Calculated properties

ordered PbGe₀.₅Sn₀.₅ [R3̄m] | PBEsol | computed E_gap: 0.0 eV
Li₂MgGeSe₂S₂ [C2] | HSE06 | Li₂MgGeS₄–Li₂MgGeSe₄ mixing energy (I4̄ endmembers as reference): 5.333 meV atom⁻¹
AgZnPO₄ [I4̄], +1.6% equibiaxial strain in (001) | PBEsol | computed E_gap: 1.8 eV
Zr₂SSe₂Te [Cm], uniaxial strain ε = -1% along [010] | HSE06+D3(BJ) | computed E_gap: 0.0 eV
CrMo₂Si [Ama2] | MACE-MPA-0 (machine-learned potential) | G_VRH: 114.4 GPa | E_Hill: 296.7 GPa | highest Γ-point phonon frequency of the simulation cell: 307.0 cm-1 | Mo₃Si–Cr₃Si mixing energy (Pm3̄n endmembers as reference): 53.21 meV atom⁻¹ | Poisson's ratio (Voigt–Reuss–Hill average): 0.297 | v_L (polycrystal): 7.000 km s⁻¹
MgHgZnCdTe4 [Cm] | HSE06 | highest Γ-point phonon frequency of the simulation cell: 255.8 cm-1 | MgHgZn₂Te₄–MgHgCd₂Te₄ mixing energy (Cm endmembers as reference): 5.093 meV atom⁻¹
Ti₃RuCN₃ [R3m] | r2SCAN | density of electronic states g(E) within roughly 0.2 eV on either side of the Fermi level: 0.474 states/eV per atom
SrZrO₃ [R3c] | HSE06 | computed minimum vertical band gap: 5.492 eV
Ag4SiGeSe6 [Cm] | MACE-MPA-0 (machine-learned potential) | bulk modulus K: 39 GPa
Zr₄FePd [P4/mmm] | r2SCAN+rVV10 | ΔH_f: -0.2 eV atom⁻¹
Nb5Mo [Cmmm] | r2SCAN | min. optical phonon freq. at Γ (imag. as negative): 115.8 cm-1
In3Ir2Ag [P4/mmm] | LDA | computed E_gap: 0.0 eV
CsPbO6I [P312] | PBEsol | c33: 40.80 GPa | c44: 10.88 GPa | Poisson's ratio (Voigt–Reuss–Hill average): 0.321 | v_L (polycrystal): 3.498 km s⁻¹ | v_t (polycrystal): 1.797 km s⁻¹ | Debye temperature Θ_D from the average sound velocity: 223.5 K
ordered In₀.₂₅Ga₀.₇₅N [Amm2] | PBEsol (remark: without LO-TO splitting) | top zone-centre optical mode: 668 cm-1
AgPtNiZn [I4̄m2] | r2SCAN | density of electronic states g(E) within roughly 0.2 eV on either side of the Fermi level: 0.504 states/eV per atom | average band velocity magnitude at E_F: 5.900 10⁵ m/s | Drude ħω_p (rms average over x, y and z): 6.362 eV | ħω_p,ab: 6.320 eV | ħω_p,c: 6.446 eV | direction-averaged ρλ: 8.704 10⁻¹⁶ Ω m²
Nb₅Ni [P4/mmm] | HSEsol | min. optical phonon freq. at Γ (imag. as negative): 54.10 cm-1